r2SCAN+rVV10 run on SiPCl (space group Pmn2₁, No. 31) finished: density ρ = 2.31 g/cm³, formation energy ΔE_cp relative to the most competing phases = 19 meV atom⁻¹, atomisation energy per atom = 3.93 eV atom⁻¹
r2SCAN+rVV10 run on Li₄Ir₂PdPt₂ (space group R-3m, No. 166) finished: density ρ = 12.39 g/cm³, formation energy ΔE_cp relative to the most competing phases = 85 meV atom⁻¹, atomisation energy per atom = 4.59 eV atom⁻¹, DOS at E_F = 0.55 per eV per atom
DFT-r2SCAN run on Li2B2TeSe3 (space group C2) finished: density ρ = 4.35 g/cm³, formation energy ΔE_cp relative to the most competing phases = 102 meV atom⁻¹, atomisation energy per atom = 3.73 eV atom⁻¹
DFT-r2SCAN run on Hf2ZrPd (space group P4/mmm) finished: density ρ = 11.41 g/cm³, atomisation energy per atom = 5.97 eV atom⁻¹, DOS at E_F = 0.786 per eV per atom
r2SCAN+U run on K3CoF6 (space group Fm-3m) finished: density ρ = 3.06 g/cm³, formation energy ΔE_cp relative to the most competing phases = 26 meV atom⁻¹ [experiment: density = 3.11 g/cm³ (cubic)]
DFT-r2SCAN run on TiTcAs₂ (space group Pmc2₁, No. 26) finished: density ρ = 7.58 g/cm³, formation energy ΔE_cp relative to the most competing phases = 23 meV atom⁻¹, atomisation energy per atom = 4.83 eV atom⁻¹, DOS at E_F = 0.58 per eV per atom
DFT-r2SCAN run on VMnGe (space group F-43m, No. 216) finished: density ρ = 6.08 g/cm³, formation energy ΔE_cp relative to the most competing phases = 250 meV atom⁻¹, atomisation energy per atom = 3.98 eV atom⁻¹, DOS at E_F = 0.57 per eV per atom
DFT-r2SCAN run on cubic RbTaO₃ finished: density ρ = 7.96 g/cm³, formation energy ΔE_cp relative to the most competing phases = 24 meV atom⁻¹, atomisation energy per atom = 6.28 eV atom⁻¹
DFT-r2SCAN run on BaMg2Sn2 (space group P4/nmm) finished: density ρ = 4.81 g/cm³, formation energy ΔE_cp relative to the most competing phases = 10 meV atom⁻¹, atomisation energy per atom = 2.96 eV atom⁻¹, DOS at E_F = 0.22 per eV per atom
DFT-r2SCAN run on ordered Hf₀.₅Ti₀.₅Ir₃ (space group P4/mmm, No. 123) finished: density ρ = 19.35 g/cm³, formation energy ΔE_cp relative to the most competing phases = 5 meV atom⁻¹, atomisation energy per atom = 7.53 eV atom⁻¹, DOS at E_F = 0.67 per eV per atom
r2SCAN+rVV10 run on LiY₃SiSe₆S (space group P2₁, No. 4) finished: density ρ = 5.02 g/cm³, formation energy ΔE_cp relative to the most competing phases = 1 meV atom⁻¹, atomisation energy per atom = 4.96 eV atom⁻¹
DFT-r2SCAN run on K₃Sn₃BiAs₂ (space group Cmc2₁, No. 36) finished: density ρ = 4.53 g/cm³, formation energy ΔE_cp relative to the most competing phases = 15 meV atom⁻¹, atomisation energy per atom = 2.70 eV atom⁻¹
DFT-r2SCAN run on Y₂Be₃Si₉O₂₄ (space group P6/m, No. 175) finished: density ρ = 2.78 g/cm³, formation energy ΔE_cp relative to the most competing phases = 18 meV atom⁻¹, atomisation energy per atom = 6.56 eV atom⁻¹
DFT-r2SCAN run on SrSn3 (space group Pm-3m) finished: density ρ = 6.48 g/cm³, atomisation energy per atom = 3.27 eV atom⁻¹, DOS at E_F = 0.209 per eV per atom
DFT-r2SCAN run on LiBa2Au (space group R3m) finished: density ρ = 4.94 g/cm³, atomisation energy per atom = 2.69 eV atom⁻¹
r2SCAN+U run on K2BeVF6 (space group Fm-3m) finished: density ρ = 3.57 g/cm³, formation energy ΔE_cp relative to the most competing phases = 109 meV atom⁻¹
r2SCAN+U run on Li4Co3Ti2O9 (space group C2/m) finished: density ρ = 4.57 g/cm³, formation energy ΔE_cp relative to the most competing phases = 25 meV atom⁻¹
DFT-r2SCAN run on TiO₂ (space group P2/m, No. 10) finished: density ρ = 4.08 g/cm³, formation energy ΔE_cp relative to the most competing phases = 35 meV atom⁻¹, atomisation energy per atom = 6.75 eV atom⁻¹ [experiment: TiO2 (phase not stated): cohesive energy = 436 kcal/mol (298 K); TiO2 (rutile, P42/mnm): density = 4.2 g/cm³ (specific gravity)]
DFT-r2SCAN run on ThGeTe (space group I4/mmm, No. 139) finished: density ρ = 8.72 g/cm³, formation energy ΔE_cp relative to the most competing phases = -90 meV atom⁻¹, atomisation energy per atom = 5.16 eV atom⁻¹, DOS at E_F = 0.18 per eV per atom [experiment: ThGeTe (tetragonal): density = 8.97 g/cm³ (powder, X-ray density)]
DFT-r2SCAN run on CaMg₄Ag₂Ge₂ (space group P4/mmm, No. 123) finished: density ρ = 4.52 g/cm³, formation energy ΔE_cp relative to the most competing phases = 53 meV atom⁻¹, atomisation energy per atom = 2.83 eV atom⁻¹, DOS at E_F = 0.25 per eV per atom
r2SCAN+D4 run on GePSeS2 (space group P21/c) finished: density ρ = 3.48 g/cm³, formation energy ΔE_cp relative to the most competing phases = 41 meV atom⁻¹
r2SCAN+rVV10 run on inverse perovskite Nd₃AlN finished: density ρ = 6.38 g/cm³, formation energy ΔE_cp relative to the most competing phases = -59 meV atom⁻¹, DOS at E_F = 0.36 per eV per atom
r2SCAN+D4 run on Sb2O2(SO4) (space group P21212) finished: density ρ = 4.53 g/cm³, formation energy ΔE_cp relative to the most competing phases = -2 meV atom⁻¹ [experiment: Sb2O2(SO4) (phase not stated): density = 4.89 g/cm³ (298 K)]
DFT-PBEsol run on Au₂Ga₂Sb (space group I4/mmm, No. 139) finished: density ρ = 11.26 g/cm³, DOS at E_F = 0.35 per eV per atom
r2SCAN+U run on SrNiAl2O6 (space group P-31m) finished: density ρ = 4.09 g/cm³, formation energy ΔE_cp relative to the most competing phases = -6 meV atom⁻¹
DFT-r2SCAN run on AsPSe3 (space group R3) finished: density ρ = 4.50 g/cm³, formation energy ΔE_cp relative to the most competing phases = 93 meV atom⁻¹, atomisation energy per atom = 2.79 eV atom⁻¹
DFT-PBEsol run on NiSi₄ (space group R3m, No. 160) finished: density ρ = 3.56 g/cm³, DOS at E_F = 0.37 per eV per atom
DFT-r2SCAN run on Mg₂RuH₆ (space group P-3, No. 147) finished: density ρ = 2.64 g/cm³, formation energy ΔE_cp relative to the most competing phases = 108 meV atom⁻¹, atomisation energy per atom = 2.93 eV atom⁻¹
DFT-r2SCAN run on Ta₃MoC₄ (space group P3m1, No. 156) finished: density ρ = 12.79 g/cm³, atomisation energy per atom = 7.96 eV atom⁻¹, DOS at E_F = 0.25 per eV per atom
r2SCAN+rVV10 run on CuI7 (space group P1) finished: density ρ = 5.32 g/cm³, atomisation energy per atom = 1.82 eV atom⁻¹
r2SCAN+D4 run on LaTeCl (space group P4/nmm, No. 129) finished: density ρ = 5.86 g/cm³, formation energy ΔE_cp relative to the most competing phases = -19 meV atom⁻¹
r2SCAN+rVV10 run on SrY₅As₄ (space group P-3m1, No. 164) finished: density ρ = 4.80 g/cm³, atomisation energy per atom = 5.00 eV atom⁻¹